DFT results

formula & symmetry & system & method & remark & ⁶⁹Ga isotropic hyperfine coupling [MHz] & axial hyperfine coupling constant b of ⁶⁹Ga (with A∥ = a + 2b) [MHz] \\
\hline
wurtzite GaN & P63mc & Fe on Ga's site next to Ge on Ga's site, charge 0, spin 2, about C1 symmetry, nucleus: Ga with 4 N at 1.92 to 1.96 Å, 3.15 Å from the atom with the most spin, the lower in isotropic coupling's size of 2 such & r2SCAN on HSE06 geometries & the isotropic part lacks core polarization; in a test radical the isotropic part was over 25% off the all-electron value & 11.7 & 0.77 \\